Calculated properties

La5Nb2O12 (space group C2/m)
functional: DFT (r2SCAN)
formation energy: -3.58 eV per atom

NpS (space group Fm-3m), +2.4% biaxial strain in the (001) plane
functional: SevenNet-0 (machine-learned potential)
strain energy per atom: 14.68 meV atom⁻¹
⟨σ$_{∥}$⟩ (tension positive): 4.422 GPa